PbOsF7 (P-1)
functional: r2SCAN+rVV10
mh* at 16° from [01−1]: 22 m_0
hole effective mass mh* at 27° from [100]: 34 m_0
mh* at 20° from [111]: 42 m_0

Ag3SeF (#14)
functional: r2SCAN meta-GGA
mh* (4° from c): 0.84 m_0
hole effective mass along the b axis: 1.3 m_0
hole eff. mass (4° from bc-plane normal): 5.9 m_0

Pb2(SeO4)F2 (#15)
functional: r2SCAN meta-GGA
hole effective mass along [001]: 0.82 m_0
hole effective mass along the b axis: 0.99 m_0

Na2LiPdF6 (#14)
functional: r2SCAN meta-GGA
hole effective mass along the b axis: 5.3 m_0
hole effective mass along the a axis: 8.4 m_0

Na2Cr2US6 (#12)
functional: r2SCAN meta-GGA
hole effective mass mh* at 3° from [100]: 1.6 m_0
hole effective mass along the b axis: 11 m_0
effective hole mass along a direction tilted 3° from the normal to the a–b plane: 11 m_0

MnMoS4 (P-6m2)
functional: r2SCAN+rVV10
hole effective mass in the ab plane: 0.89 m_0
hole effective mass along [001]: 0.52 m_0

calcium hafnate (CaHfO3) (#74)
functional: r2SCAN meta-GGA
hole effective mass along the a axis: 0.88 m_0
hole effective mass along [001]: 1.1 m_0
hole effective mass along the b axis: 2.9 m_0

Rb5CuAs2 (#194)
functional: r2SCAN+rVV10
hole effective mass in the ab plane: 2.3 m_0
hole effective mass along [001]: 2.5 m_0

C10H10N2O3 (#2)
functional: r2SCAN+rVV10
mh* at 5° from [01−1]: 1.8 m_0
hole effective mass mh* at 3° from [100]: 4.4 m_0

YBiRu2O7 (#74)
functional: r2SCAN meta-GGA
hole effective mass along [001]: 2.7 m_0
hole effective mass along the a axis: 2.7 m_0
hole effective mass along the b axis: 5.5 m_0

RbNiRhCl6 (P312)
functional: r2SCAN+U+rVV10
hole effective mass in the ab plane: 8.8 m_0
hole effective mass along [001]: 13 m_0

Co3InSnS2 (R-3m)
functional: r2SCAN meta-GGA
hole effective mass in the ab plane: 1.4 m_0
hole effective mass along [001]: 0.63 m_0

TlPCl3 (#2)
functional: r2SCAN+rVV10
hole effective mass along the a axis: 0.10 m_0
hole effective mass along the b axis: 2.4 m_0

LaCuSnS3 (#62)
functional: r2SCAN meta-GGA
hole effective mass along the b axis: 0.23 m_0
hole effective mass along the a axis: 0.30 m_0
hole effective mass along [001]: 4.4 m_0

C16H15NO5S (P-1)
functional: r2SCAN+rVV10
mh* at 24° from [1−1−1]: 5.7 m_0
mh* at 10° from [111]: 17 m_0
mh* at 21° from [01−1]: 33 m_0

PrNdN2 (#166)
functional: r2SCAN meta-GGA
hole effective mass in the ab plane: 0.42 m_0
hole effective mass along [001]: 0.43 m_0